Computed values

Cu2 Ga1 Mn1 (space group P4/mmm) by LDA+SOC (remark: not the ground state; doubtful: it includes the strain energy of another functional's geometry) -> total-energy difference E − E_Fm-3m 2.59 meV per atom
Y3Si2C2 (space group I4/mmm), on the lattice of U3Si2C2 by DFT-PBEsol -> lowest optical phonon frequency at Γ (imaginary shown as negative) 86.50 1/cm
Mg2 N2 Ni3 Y3 (space group R-3m) by DFT-r2SCAN -> enthalpy of formation -0.4 eV per atom
Se4 Zr5 (space group I4/m), +2% [110] uniaxial strain, lateral dimensions fixed by GAM -> electronic DOS in a window of about ±0.2 eV centered on the Fermi energy 0.656 states/eV per atom
Co2 Ni1 Ru1 (space group Cm), external pressure of 4 GPa by DFT-PBEsol -> electronic DOS in a window of about ±0.2 eV centered on the Fermi energy 1.463 states/eV per atom, average band velocity magnitude at E<sub>F</sub> 2.423 10⁵ m/s, spin polarization near the Fermi level -6.67 %, largest atomic spin magnetic moment 1.187 Bohr magnetons
MnFe5Co2 (space group Pmmm), on the lattice of MnFe5Pd2 by vdW-DF2 -> calculated electronic band gap 0.0 eV
Mg1 S1 Se1 Sn1, two-dimensional crystal, both in-plane lattice constants changed by +1.5% by DFT-r2SCAN -> lowest optical phonon frequency at Γ (imaginary shown as negative) 35.90 1/cm
C (space group R-3m), [0001] axis strained uniaxially by +1% by GFN1-xTB (tight binding) -> calculated electronic band gap 0.0 eV; vs experiment: unstrained C (diamond, Fd-3m): band gap = 5.3 eV (0 K)
Ho1 I1 S1 (space group Pmmn) by DFT-PBEsol -> net magnetization 1.3 Bohr magnetons per atom
Fe1 La2 Rh4 Sb3 (space group P-4m2) by PET-OMat-S (machine-learned potential) (remark: without LO-TO splitting) -> top zone-centre optical mode 232 1/cm
In4SeS2 (space group R-3m), on the lattice of Bi4SeS2 by mBEEF -> electronic DOS in a window of about ±0.2 eV centered on the Fermi energy 0.273 states/eV per atom
BaNbAs2 (space group R-3m) by DFT-HSE06 -> calculated electronic band gap 0.0 eV
Mg4 O7 Zn3 (space group R3m) by DFT-PBEsol -> harmonic average of the effective mass of holes over crystal directions 1.198 m0
Ag2 O1 (space group R-3m), +3.6% biaxial (0001) strain at constant perpendicular cell length by vdW-DF2 -> electronic DOS in a window of about ±0.2 eV centered on the Fermi energy 0.794 states/eV per atom, strain energy 15.56 meV per atom, avg. in-plane stress (+ = tension) 3.802 GPa
Ca1 O4 Pu1 (space group R-3m) by DFT-HSE06 (remark: doubtful) -> electronic DOS in a window of about ±0.2 eV centered on the Fermi energy 0.182 states/eV per atom, spin polarization near the Fermi level 100 %
Co4 Ir1 Ni1 (space group P3m1) by MS-PBEl -> electronic DOS in a window of about ±0.2 eV centered on the Fermi energy 0.922 states/eV per atom, spin polarization near the Fermi level -42.40 %, largest atomic spin magnetic moment 1.912 Bohr magnetons
Mo14 Nb1 Ti1 (space group Cmmm), [001] axis strained uniaxially by +3% by DFT-PBEsol -> volume per atom 16 Å³ per atom
In4GaPSb4 (space group R3m) by DFT-PBEsol -> elastic-constant Debye temperature T<sub>D</sub> 203.7 K
C5 Ge4 Si1 (space group R3m), external pressure of 4 GPa by r2SCAN+rVV10 -> volume per atom 12 Å³ per atom
Cd2 Mo1 Zn4 (space group I4/mmm) by DFT-HSE06 -> lowest optical phonon frequency at Γ (imaginary shown as negative) 53.63 1/cm
Al2 Ni8 P1 (space group Immm), [100] axis strained uniaxially by +1.2% by MACE-MPA-0 (machine-learned potential) -> volume per atom 12 Å³ per atom
NbZn2Al (space group P4/mmm) by DFT-PBEsol -> elastic-constant Debye temperature T<sub>D</sub> 483.7 K
As2 B3 Ga3 N4 (space group Amm2) by HSE06+D3(BJ) -> calculated electronic band gap 0.0 eV
O6 Ti2 W1 (space group P-31m) by DFT (LDA) -> net magnetization 0.0 Bohr magnetons per atom
F1 O4 P1 W1 (space group C2/c), biaxially strained by -1% in the (001) plane by DFT-PBEsol -> volume per atom 13 Å³ per atom
Co1 O3 Pd1 (space group R3c), R3-type order, 100% pairs of dissimilar atoms by RPA@r2SCAN -> total-energy difference E − E(ordered R-3) 16.52 meV per atom
La4PtPS2 (space group P2/m) by DFT-HSE06 -> electronic DOS in a window of about ±0.2 eV centered on the Fermi energy 0.510 states/eV per atom
CoRuAgCu (space group Pmm2) by SevenNet-0 (machine-learned potential) -> K<sub>0</sub> 143 GPa
Bi2 Ga4 In1 P3 (space group R3m), at the lattice parameters of InGa<sub>4</sub>As<sub>3</sub>Bi<sub>2</sub> by DFT-PBEsol -> electronic DOS in a window of about ±0.2 eV centered on the Fermi energy 0.118 states/eV per atom
O2 Si1 (space group I4<sub>1</sub>/amd), I41/amd symmetry prior to optimization by SCAN+rVV10 -> enthalpy of formation -3.1 eV per atom; vs experiment: O2 Si1 (α-quartz): formation enthalpy = -910.7 kJ/mol (298 K, assessed for consistency with phase equilibria)
Cu3BiS4 (space group P-43m) by r2SCAN+rVV10 -> electronic DOS in a window of about ±0.2 eV centered on the Fermi energy 0.578 states/eV per atom
Mo2 O8 Zr1 (space group P-3m1), [11-20] axis strained uniaxially by +1% by rev-vdW-DF2 (remark: doubtful: the cells may differ in a second way, such as a distortion that only some of them made, so their differences needn't come from the stated change) -> CBM effective mass 1.02 m0